Calculated properties

[MS-PBEl] Pd2Si2Y(100) surface (space group I4/mmm), 8.2 Å film: electron work function = 4.19 eV
[r2SCAN] CrRh2 (space group Cmcm), (010) surface, 20.5 Å film: electron work function = 4.96 eV
[HISS+SOC] HfMoNiTi(110) surface (space group P4mm), 6.7 Å film: electron work function = 4.16 eV
[EV93] Bi3Ca2In2(100) surface (space group C2/m), 8.1 Å film: electron work function = 3.33 eV
[r²SCAN+SOC] Ag2Au3Pt2(001) surface (space group C2/m), 17.0 Å film: electron work function = 4.88 eV
[WC] W3Mo2 (space group R-3m), (0001) surface, 13.6 Å film: electron work function = 3.81 eV
[r2SCAN] C2HfTa(101) surface (space group P4/nmm), 9.0 Å film: electron work function = 4.28 eV
[r2SCAN] AuMgPdY(110) surface (space group F-43m), 4.8 Å film: electron work function = 3.17 eV
[LDA] Ag3Al2Au8(010) surface (space group Cmmm), 22.4 Å film: electron work function = 4.36 eV
[PBEsol] Au3InMg4(10-10) surface (space group R-3m), 6.8 Å film (remark: doubtful: the cells may differ in a second way, such as a distortion that only some of them made, so their differences needn't come from the stated change): electron work function = 3.94 eV
[HSE03] Ta6Ru5Rh, (100) film, about 12 Å thick ({110} on the underlying tetragonal axes): electron work function = 4.53 eV
[PBEsol] IrLa2Pd(110) surface (space group Fm-3m), 5.0 Å film: electron work function = 2.68 eV
[HISS+SOC] PtPdCu2 (space group Fm-3m), (110) surface, 10.5 Å film: electron work function = 5.32 eV
[PBEsol] CaIrY(110) surface (space group F-43m), 16.6 Å film: electron work function = 3.08 eV
[TM] Al2MgZn2(100) surface (space group I4/mmm), 11.6 Å film: electron work function = 4.33 eV
[SCAN+rVV10] Al2AuGaLa(100) surface (space group Imm2), 8.6 Å film: electron work function = 4.12 eV
[vdW-DF-cx] Ir2Ta(101) surface (space group I41/amd), 7.7 Å film: electron work function = 4.30 eV
[PBEsol] MoV4, (0001) surface slab, about 9 Å thick ({111} on the underlying cubic axes), with Ta for the outermost V: electron work function = 3.44 eV
[PBEsol] PSeYZr(11-20) surface (space group R3m), 5.7 Å film: electron work function = 3.31 eV
[SOGGA] Nb6WPt (space group I4/mmm), (100) surface, 6.9 Å film: electron work function = 4.40 eV
[r2SCAN] Ba2In6Sn(10-10) surface (space group P-3m1), 11.7 Å film: electron work function = 2.97 eV
[HSE06] Mo4NbTa2Ti(11-20) surface (space group R-3m), 9.0 Å film: electron work function = 4.66 eV
[GAM] Cr2V3W3(010) surface (space group Immm), 4.3 Å film: electron work function = 4.54 eV
[HSE06] Al2CoRu2(001) surface (space group I4/mmm), 7.0 Å film (remark: doubtful): electron work function = 3.29 eV